DFT results

- tetragonal calcium wolframate: r2SCAN cell length a 5.258 Å, c 11.36 Å, theoretical density 6.088 g/cm3, mean nearest-neighbour distance 1.906 Å, min. internuclear distance 1.799 Å; vs lab value: a = 5.25, c = 11.39 Å (scheelite), density 6.116 g/cm³ (scheelite)
- beta-wolfram, substitutional Sn impurity (14-fold site), substituted fraction x = 1/32: PET-OMAD-S (machine-learned potential) substitution energy E_sub 2.0 eV
- H2CoO2 [No. 164], 2D sheet, 2-layer-thick film: LDA D(E) averaged from about 0.2 eV below to about 0.2 eV above E_F 0.867 states/eV per atom, spin polarization P close to the Fermi level -99.99 %, largest local magnetic moment (spin contribution) 2.522 μB
- Cu4PdY5(101) slab [No. 123], slab thickness = 10.1 Å: r2SCAN mean nearest-neighbour distance 2.839 Å, distance between the top and bottom atomic planes of the slab 9.054 Å, min. internuclear distance 2.569 Å
- CaIrAl4Si2 [P4/mmm]: r2SCAN cell length a 4.142 Å, c 8.370 Å
- ordered Ba0.5Ca0.5O [No. 62], substitutional Y on the Ba site, substituted fraction x = 1/8: r2SCAN cell length a 6.186 Å, lattice parameter b 3.713 Å, c 12.09 Å, mean dopant–neighbour distance over the 7 closest atoms 2.597 Å, change in average atomic volume -1.466 %
- BeLa3AlS7 [P63], Bi substituting for S (site 1 of 3), 1 in 28: PET-OMat-S (machine-learned potential) substitution energy E_sub 4.4 eV
- LaK2RbI6 [No. 146], neutral La-on-K antisite defect (site 1 of 2), 30-atom supercell, elemental reference states: r2SCAN defect formation enthalpy ΔH_f 1.9 eV
- Rh6Fe2B(111) slab [No. 225], slab thickness = 17.9 Å: HSE06 computed band-gap energy 0.0 eV
- Ni2FeNb(100) slab [No. 139], slab thickness = 9.0 Å: HSEsol D(E) averaged from about 0.2 eV below to about 0.2 eV above E_F 0.354 states/eV per atom, spin polarization P close to the Fermi level -31.18 %, largest local magnetic moment (spin contribution) 3.389 μB
- Ba2Pt3PdZn4 [P-4m2], neutral H interstitial, 30-atom cell, from the pure elements: rMS-RPBEl (remark: doubtful: it includes the strain energy of another functional's geometry) defect formation enthalpy ΔH_f 0.4 eV
- Ag4CaP2(001) slab [No. 136], slab thickness = 8.2 Å: optB88-vdW D(E) averaged from about 0.2 eV below to about 0.2 eV above E_F 0.334 states/eV per atom
- Ni3Ge2 [No. 166]: PBEsol+DMFT max. long-lived d moment (PM state) 0.058 μB, maximum equal-time d-shell moment 0.995 μB, quasi-particle mass in units of the bare band mass 1.282
- FeV3Ti2 [No. 166]: SG4 D(E) averaged from about 0.4 eV below to about 0.4 eV above E_F 1.107 states/eV per atom
- LaSc2Al2 [P4/mbm], (100) surface, 12.8 Å film: r2SCAN+D3(BJ)-ATM+SOC (remark: doubtful: it includes the strain energy of another functional's geometry) surface formation energy 1.6 J/m²
- Hf6ZrC3N4 [C2/m], neutral C vacancy (site 2 of 2), 42-atom cell, from the pure elements: r2SCAN defect formation enthalpy ΔH_f 1.8 eV
- stannite SnHgCu2Se4 [No. 121], substitutional Ga on the Sn site, substituted fraction x = 1/4: r2SCAN computed E_LUMO − E_HOMO 0.000 eV
- HfCrCN [No. 8], neutral C vacancy defect, 32-atom supercell, elemental reference states: PBEsol (remark: doubtful) defect formation enthalpy ΔH_f 0.9 eV
- delta-SnAu [No. 194]: r2SCAN cell length a 4.361 Å, c 5.598 Å, theoretical density 11.37 g/cm3, mean nearest-neighbour distance 2.840 Å, mean interatomic distance between gold and its 8 nearest neighbouring atoms 2.860 Å; vs lab value: a = 4.322, c = 5.523 Å (NiAs type, 298 K), density 11.6 g/cm³ (NiAs type)
- PrTeCl [P4/nmm], Se substituting for Cl, 25% Se: PBEsol+SOC (remark: doubtful) total spin magnetic moment of the cell 7.27 μB, largest local magnetic moment (spin contribution) 1.839 μB, maximum on-site orbital magnetic moment (absolute value) 1.769 μB
- Ti2AgAl3 [R-3m]: r2SCAN+D3(BJ) D(E) averaged from about 0.4 eV below to about 0.4 eV above E_F 0.521 states/eV per atom, spin polarization P close to the Fermi level -34.60 %, largest local magnetic moment (spin contribution) 0.778 μB
- AuCaSrN [No. 11], substitutional Mg on the Ca site, substituted fraction x = 1/8: HSE06 substitution energy E_sub 0.4 eV
- SrH2PbO2Br2 [No. 8]: PBEsol direction-averaged hole mass m_h (harmonic mean) 1.645 m0, arithmetic mean of the Voigt and Reuss shear moduli 12.41 GPa, VRH Young's modulus 32.70 GPa, Poisson's ratio (Voigt–Reuss–Hill average) 0.318, longitudinal sound speed in the polycrystalline material 2.938 km s⁻¹
- Al3Cu2PdZr3 [No. 189], substitutional Au on the Cu site, substituted fraction x = 1/12: PBEsol substitution energy E_sub -0.7 eV